Compound & Space group & Functional & Energy of mixing ΔE$_{mix}$ (reference states: NiSn$_2$ and NiGe$_2$, both in space group Fm$\bar{3}$m) [meV per atom] \\
\hline
ordered NiSn$_{1.25}$Ge$_{0.75}$ & P$\bar{4}$3m, no. 215 & AM05 & 35.24 \\